Relaxed structures from a DFT study of a free-standing 1.14 nm thick (001) film of TaP (I41md); 8 atomic layers, unlike faces with the top one Ta-terminated, with 9 H atoms/nm² adsorbed in an ordered layer on the top face

They can include metastable forms, forms that only their symmetry keeps from distorting, and reference structures, such as a clean host or a free molecule. Many lattices were held, and may come from another functional.

A film (1 H, 4 P and 4 Ta atoms), relaxed in PBEsol:
9
Lattice="3.3248 0 0 0 3.3248 0 0 0 24.5" pbc="T T F"
P 1.738 0.007 7.399
Ta 0.075 1.669 8.328
P 0.075 0.007 10.22
Ta 1.738 1.669 11.167
P 0.075 1.669 13.042
Ta 1.738 0.007 13.986
P 1.738 1.669 15.867
Ta 0.075 0.007 16.754
H 0.075 1.669 17.924

A film (1 H, 4 P and 4 Ta atoms), relaxed in r2SCAN:
9
Lattice="3.3248 0 0 0 3.3248 0 0 0 24.5" pbc="T T F"
P 1.738 0.007 7.309
Ta 0.075 1.669 8.271
P 0.075 0.007 10.182
Ta 1.738 1.669 11.152
P 0.075 1.669 13.045
Ta 1.738 0.007 14.014
P 1.738 1.669 15.907
Ta 0.075 0.007 16.81
H 0.075 1.669 17.996

A film (1 H, 4 P and 4 Ta atoms), relaxed in PBEsol:
9
Lattice="3.3248 0 0 0 3.3248 0 0 0 24.5" pbc="T T F"
P 1.676 0.192 7.464
Ta 0.014 1.855 8.394
P 0.014 0.192 10.288
Ta 1.676 1.855 11.233
P 0.014 1.855 13.108
Ta 1.676 0.192 14.048
P 1.676 1.855 15.919
Ta 0.014 0.192 16.845
H 1.676 0.192 17.947

A film (1 H, 4 P and 4 Ta atoms), relaxed in r2SCAN:
9
Lattice="3.3248 0 0 0 3.3248 0 0 0 24.5" pbc="T T F"
P 1.676 0.192 7.372
Ta 0.014 1.855 8.335
P 0.014 0.192 10.245
Ta 1.676 1.855 11.215
P 0.014 1.855 13.108
Ta 1.676 0.192 14.071
P 1.676 1.855 15.963
Ta 0.014 0.192 16.905
H 1.676 0.192 18.03

A film (1 H, 4 P and 4 Ta atoms, net moment 0.6 μB), relaxed in r2SCAN:
9
Lattice="3.3248 0 0 0 3.3248 0 0 0 24.5" pbc="T T F"
P 1.676 0.192 7.372
Ta 0.014 1.855 8.335
P 0.014 0.192 10.246
Ta 1.676 1.855 11.215
P 0.014 1.855 13.108
Ta 1.676 0.192 14.07
P 1.676 1.855 15.967
Ta 0.014 0.192 16.901
H 1.676 0.192 18.031
